When WMoRu2 (space group P4/mmm) is calculated with HSE06, the calculated energy band gap is 0.00 eV. We ran PET-MAD-S 1.6 (machine-learned potential) on LiGeP (space group P63mc) and found that its mean atomic volume is 18.4 Å3/atom. When hexagonal TiZnO3 is calculated with LDA, the calculated direct band gap is 3.065 eV. In the lab, it shows a band gap of 3.06 eV. When triclinic Ag3CuSi2Se6 (space group P1, No. 1) is calculated with PBEsol, the calculated energy band gap is 0.00 eV. When monoclinic Ag5K7Sb4O16 (space group P2, No. 3) is calculated with PBEsol, the average electron effective mass is 0.51 m₀. When tetragonal CuSrO2 (under uniaxial strain of -0.75% in the [001] direction) is calculated with HISS, the mean atomic volume is 12.9 Å3/atom. We ran HSEsol on cubic TaZrK2O6 (space group Fm-3m, No. 225) (+2.25% biaxial strain parallel to (001)) and found that its electronic DOS in a window of about ±0.2 eV centered on the Fermi energy is 0.449 states/eV per atom, its ΔE vs. the undeformed cell is 17.34 meV atom⁻¹ and its mean in-plane stress σ_∥ (positive = tensile) is 8.719 GPa. We ran PET-OMat-S (machine-learned potential) on MgGa2Te4 (space group C2) and found that its energy relative to the I-42m ordering is -13.84 meV atom⁻¹.